Calculated properties

Formula & System & Functional & Remark & Zn 2p3/2 binding energy shift relative to the substrate peak [eV] & Initial-state contribution to the Zn 2p3/2 core-level shift relative to the substrate peak [eV] & Final-state relaxation term in BE(Zn 2p3/2) − BE(substrate Zn 2p3/2) [eV] \\
\hline
wurtzite ZnO(10-10) bearing 11.9 F per nm² after fluorination & surface Zn atom (bonded to 2 F and O, and to Cl of the adsorbate; 1.2 Å below the adsorbate-free surface's top heavy atom) beside reacted TaCl5 (split into Cl4Ta (on F, O and Zn) and Cl (on Zn)), at a coverage of 0.75/nm² & r2SCAN ΔSCF on r2SCAN+rVV10 geometries & its lab check passed, but had no case like this; the surface is metastable, as it has a lower form; other products may be lower & 0.51 & -0.03 & 0.54 \\